crystal & space group & system & functional & remark & result \\
\hline
AgBaSSeTeY & Cmc2$_1$, No. 36 & - & DFT (PBEsol) & - & electron effective mass 0.52 m₀ \\
K6Hg3O & C2/m & - & DFT-LDA & - & average DOS within approximately ±0.2 eV of the Fermi level 0.546 states/eV per atom \\
InN$_4$Sc$_2$Y & Cmmm, No. 65 & (001) in-plane biaxial strain of -0.5% & DFT (PBEsol) & - & strain-induced change in total energy 0.866 meV atom⁻¹; average in-plane stress (tensile positive) -2.050 GPa \\
In5Ga2P7 & R3m & - & r2SCAN+D4 & - & E$_{form}$ -0.38 eV per atom \\
GaIn$_3$S$_2$Se$_2$ & R3m, No. 160 & +1.5% strain applied along the [11$\bar{2}$0] axis & PET-OMat-S+D3(BJ) (machine-learned potential) & - & strain-induced change in total energy 1.067 meV atom⁻¹; uniaxial stress (tension positive) 0.899 GPa \\
AgSb & I4$_1$/amd, No. 141 & - & rVV10 & doubtful & Fermi velocity averaged over the Fermi surface 8.272 10⁵ m/s \\
Nb$_3$V & Fm$\bar{3}$m, No. 225 & - & DFT (r2SCAN) & - & V/N 16.9 Å³ per atom \\
Pd$_2$ZnZr & I4/mmm, No. 139 & - & MACE-MPA-0 (machine-learned potential) & - & lowest optical phonon frequency at Γ (imaginary shown as negative) 118.6 1/cm \\
chalcopyrite CdSnAs2 & I-42d & - & PET-OMat-S (machine-learned potential) & without LO-TO splitting & ω$_{max}$(Γ) 211 1/cm \\
Ti4TaCo3 & P4/mmm & +0.8% uniaxial strain along [110] & PET-OMat-S (machine-learned potential) & - & lowest optical phonon frequency at Γ (imaginary shown as negative) 64.72 1/cm \\
As$_3$I$_4$PTe$_4$ & P3m1, No. 156 & - & SCAN+rVV10 & - & directionally averaged hole effective mass (harmonic mean) 0.508 m₀; energy of mixing ΔE$_{mix}$ (reference states: TeAsI and TePI, both in space group P3m1) -4.240 meV atom⁻¹ \\
Al$_2$Cu$_4$TiZn & P4/mmm, No. 123 & - & r2SCAN+SOC & - & V/N 13.1 Å³ per atom \\